AgCd2Cu3Se8Sn2 in C2 was studied in DFT-PBEsol, where its energy of mixing from Cu2CdSnSe4 and Ag2CdSnSe4 in the I-42m structure equals 2.045 meV/atom. Within WC, AgCdCuSe4Sn in C2 (remark: doubtful: it includes the strain energy of another functional's geometry) is found to have an energy of mixing from Cu2CdSnSe4 and Ag2CdSnSe4 in the I-42m structure of -2.040 meV/atom.